When Ti3CrIr12 [P4/mmm] is calculated with DFT (r2SCAN), the mean atoms-in-molecules (AIM) basin volume for Ti is 8.3 Å^3, the mean atoms-in-molecules (AIM) basin volume for Cr is 8.7 Å^3 and the mean atoms-in-molecules (AIM) basin volume for Ir is 16.1 Å^3.
We ran r2SCAN+rVV10 on triclinic C20H12AgN3O3 [P-1] and found that its mean atoms-in-molecules (AIM) basin volume for Ag is 20.9 Å^3, its mean atoms-in-molecules (AIM) basin volume for C is 10.6 Å^3, its mean atoms-in-molecules (AIM) basin volume for O is 15.8 Å^3, its mean atoms-in-molecules (AIM) basin volume for N is 10.5 Å^3 and its mean atoms-in-molecules (AIM) basin volume for H is 6.3 Å^3.
We ran r2SCAN+rVV10 on hexagonal HgP2 [P63/mmc] and found that its mean atoms-in-molecules (AIM) basin volume for Hg is 28.5 Å^3 and its mean atoms-in-molecules (AIM) basin volume for P is 19.5 Å^3.
When monoclinic BaBi2 [C2/m] is calculated with r2SCAN+rVV10, the mean atoms-in-molecules (AIM) basin volume for Ba is 31.1 Å^3 and the mean atoms-in-molecules (AIM) basin volume for Bi is 43.1 Å^3.
We ran DFT (r2SCAN) on monoclinic Mg2CoSn2 [C2/c] and found that its mean atoms-in-molecules (AIM) basin volume for Mg is 7.6 Å^3, its mean atoms-in-molecules (AIM) basin volume for Co is 19.9 Å^3 and its mean atoms-in-molecules (AIM) basin volume for Sn is 36.9 Å^3.
We ran r2SCAN+rVV10 on rhombohedral LaAg3Cl6 [R-3] and found that its mean atoms-in-molecules (AIM) basin volume for Ag is 19.2 Å^3, its mean atoms-in-molecules (AIM) basin volume for La is 20.9 Å^3 and its mean atoms-in-molecules (AIM) basin volume for Cl is 29.8 Å^3.
When CaCo3Ga2 [P6/mmm] is calculated with DFT (r2SCAN), the mean atoms-in-molecules (AIM) basin volume for Ca is 12.8 Å^3, the mean atoms-in-molecules (AIM) basin volume for Co is 15.6 Å^3 and the mean atoms-in-molecules (AIM) basin volume for Ga is 15.6 Å^3.
When monoclinic Y8Mg2In [C2/m] is calculated with DFT (r2SCAN), the mean atoms-in-molecules (AIM) basin volume for Y is 27.0 Å^3, the mean atoms-in-molecules (AIM) basin volume for Mg is 32.6 Å^3 and the mean atoms-in-molecules (AIM) basin volume for In is 47.0 Å^3.
When orthorhombic Ca2IrCuGa [Imm2] is calculated with DFT (r2SCAN), the mean atoms-in-molecules (AIM) basin volume for Ca is 14.3 Å^3, the mean atoms-in-molecules (AIM) basin volume for Ir is 31.1 Å^3, the mean atoms-in-molecules (AIM) basin volume for Cu is 20.6 Å^3 and the mean atoms-in-molecules (AIM) basin volume for Ga is 21.9 Å^3.
We ran DFT (r2SCAN) on orthorhombic Mn3PdP2 [Pmc21] and found that its mean atoms-in-molecules (AIM) basin volume for Mn is 11.1 Å^3, its mean atoms-in-molecules (AIM) basin volume for Pd is 16.4 Å^3 and its mean atoms-in-molecules (AIM) basin volume for P is 17.5 Å^3.
When tetragonal La9MgIn2 [P4/mmm] is calculated with DFT (r2SCAN), the mean atoms-in-molecules (AIM) basin volume for La is 31.7 Å^3, the mean atoms-in-molecules (AIM) basin volume for Mg is 30.7 Å^3 and the mean atoms-in-molecules (AIM) basin volume for In is 40.9 Å^3.
When rhombohedral EuGdSe2 [R-3m] is calculated with r2SCAN+rVV10, the mean atoms-in-molecules (AIM) basin volume for Eu is 20.1 Å^3, the mean atoms-in-molecules (AIM) basin volume for Gd is 18.4 Å^3 and the mean atoms-in-molecules (AIM) basin volume for Se is 32.4 Å^3.
We ran DFT (r2SCAN) on EuRh3B2 [P6/mmm] and found that its mean atoms-in-molecules (AIM) basin volume for Eu is 16.6 Å^3, its mean atoms-in-molecules (AIM) basin volume for Rh is 15.9 Å^3 and its mean atoms-in-molecules (AIM) basin volume for B is 7.7 Å^3.
We ran DFT (r2SCAN) on cubic La2InGa [Fm-3m] and found that its mean atoms-in-molecules (AIM) basin volume for La is 25.7 Å^3, its mean atoms-in-molecules (AIM) basin volume for In is 34.1 Å^3 and its mean atoms-in-molecules (AIM) basin volume for Ga is 30.7 Å^3.
When Rb3TaTe2Se2 [Fmm2] is calculated with r2SCAN+rVV10, the mean atoms-in-molecules (AIM) basin volume for Rb is 30.5 Å^3, the mean atoms-in-molecules (AIM) basin volume for Ta is 17.6 Å^3, the mean atoms-in-molecules (AIM) basin volume for Te is 55.6 Å^3 and the mean atoms-in-molecules (AIM) basin volume for Se is 45.1 Å^3.
When monoclinic FeU2S5 [C2/c] is calculated with DFT (r2SCAN), the mean atoms-in-molecules (AIM) basin volume for Fe is 10.6 Å^3, the mean atoms-in-molecules (AIM) basin volume for U is 18.7 Å^3 and the mean atoms-in-molecules (AIM) basin volume for S is 23.1 Å^3.
We ran DFT (r2SCAN) on YAu3Al [P21/m] and found that its mean atoms-in-molecules (AIM) basin volume for Y is 15.0 Å^3, its mean atoms-in-molecules (AIM) basin volume for Au is 24.8 Å^3 and its mean atoms-in-molecules (AIM) basin volume for Al is 7.4 Å^3.
When tetragonal GaTh5Se4 [I4/m] is calculated with r2SCAN+rVV10, the mean atoms-in-molecules (AIM) basin volume for Ga is 29.4 Å^3, the mean atoms-in-molecules (AIM) basin volume for Th is 24.6 Å^3 and the mean atoms-in-molecules (AIM) basin volume for Se is 28.3 Å^3.
We ran DFT (r2SCAN) on UAu2Al2 [P4/nmm] and found that its mean atoms-in-molecules (AIM) basin volume for U is 22.9 Å^3, its mean atoms-in-molecules (AIM) basin volume for Au is 30.1 Å^3 and its mean atoms-in-molecules (AIM) basin volume for Al is 8.2 Å^3.
We ran r2SCAN+rVV10 on tetragonal Cs2PdI2Br4 [I4/mmm] and found that its mean atoms-in-molecules (AIM) basin volume for Cs is 38.0 Å^3, its mean atoms-in-molecules (AIM) basin volume for Pd is 16.5 Å^3, its mean atoms-in-molecules (AIM) basin volume for I is 41.2 Å^3 and its mean atoms-in-molecules (AIM) basin volume for Br is 35.0 Å^3.
We ran r2SCAN+rVV10 on orthorhombic Rb2Ag2VTe4 [C222] and found that its mean atoms-in-molecules (AIM) basin volume for Rb is 29.6 Å^3, its mean atoms-in-molecules (AIM) basin volume for Ag is 24.2 Å^3, its mean atoms-in-molecules (AIM) basin volume for V is 12.9 Å^3 and its mean atoms-in-molecules (AIM) basin volume for Te is 44.5 Å^3.
When V12CuAl3 [Pmmm] is calculated with DFT (r2SCAN), the mean atoms-in-molecules (AIM) basin volume for V is 13.1 Å^3, the mean atoms-in-molecules (AIM) basin volume for Cu is 16.3 Å^3 and the mean atoms-in-molecules (AIM) basin volume for Al is 14.9 Å^3.
When tetragonal Ba2Pt4AuAs3 [P-4m2] is calculated with DFT (r2SCAN), the mean atoms-in-molecules (AIM) basin volume for Ba is 23.5 Å^3, the mean atoms-in-molecules (AIM) basin volume for Pt is 22.5 Å^3, the mean atoms-in-molecules (AIM) basin volume for Au is 20.8 Å^3 and the mean atoms-in-molecules (AIM) basin volume for As is 18.7 Å^3.
When cubic ThPb3 [Pm-3m] is calculated with DFT (r2SCAN), the mean atoms-in-molecules (AIM) basin volume for Th is 26.0 Å^3 and the mean atoms-in-molecules (AIM) basin volume for Pb is 30.4 Å^3.